First-principles data

According to GGA-PBEsol, Mg2O3Zn (P-3m1, #164) (biaxial ε∥ = +2%, (0001) plane) (remark: without LO-TO splitting) has a highest-frequency Γ mode without LO–TO splitting of 593 1/cm.